Crystal & Symmetry & Theory & Remark & Result \\
\hline
rhombohedral Nb$_{4}$B & R-3m, No. 166 & r2SCAN meta-GGA & - & crystal density 7.87 g/cm³; energy above the convex hull of competing phases 265 meV/atom; crystal binding energy relative to isolated atoms 6.48 eV/atom; density of states at the Fermi level 0.79 per eV per atom \\
trigonal ZnSnS & P-3m1, No. 164 & r2SCAN+rVV10 & - & calculated E$_{g}$ 0.00 eV \\
monoclinic TiV$_{2}$S$_{7}$ & P2$_{1}$/m, No. 11 & r2SCAN+rVV10 & the magnetic order is undecided & maximum on-site magnetic moment 1.27 Bohr magnetons; absolute value of the spin polarization at E$_{F}$ 97 % \\
monoclinic Ba$_{2}$Sc$_{2}$Te$_{5}$ & C2/m, No. 12 & r2SCAN meta-GGA & - & magnetic moment per atom 0.00 μ_B/atom \\
trigonal Y$_{3}$Zr$_{2}$N$_{4}$ & P-3m1, No. 164 & r2SCAN+rVV10 & - & magnetic moment per atom 0.00 μ_B/atom \\
MoSi2O7 & Pnc2 & r2SCAN+rVV10 & - & atomic volume 14.5 Å³/atom \\
zircon-type scandium orthoarsenate & I4$_{1}$/amd, No. 141 & r2SCAN meta-GGA & - & magnetic moment per atom 0.00 μ_B/atom \\
triclinic Ag$_{3}$ScO$_{3}$ & P-1, No. 2 & r2SCAN meta-GGA & - & atomic volume 14.1 Å³/atom \\
cubic Ni$_{6}$PtO$_{8}$ & Fm-3m, No. 225 & r2SCAN+U & - & formation enthalpy -1.12 eV/atom \\
monoclinic NdTiTe$_{3}$ & C2/m, No. 12 & r2SCAN+rVV10 & - & atomic volume 28.9 Å³/atom \\
AgBS2 & I-42d & r2SCANh & - & calculated direct band gap 3.13 eV; crystal density 4.72 g/cm³; energy above the convex hull of competing phases 46 meV/atom \\
monoclinic ZnSb$_{3}$O$_{5}$F & Cc, No. 9 & r2SCAN+U+rVV10 & - & magnetic moment per atom 0.00 μ_B/atom \\